DFT results

TlCu2InCl6 (R-3), under 4 GPa pressure by SCAN → calculated band gap E_g 2.00 eV